When a regular Ga-O bond near the interface of amorphous SiO2 on β-Ga2O3(-201) (0.0 Å into the β-Ga2O3 from interface 1, total charge 0, reaction: Ga-O + NH3 → Ga-NH2 + H-O) is calculated with HSE (remark: one path at one site in one model; an end point may not be fully relaxed; not checked against measurements), the energy change from the isolated neutral site and gaseous NH₃ to the final state is 0.89 eV.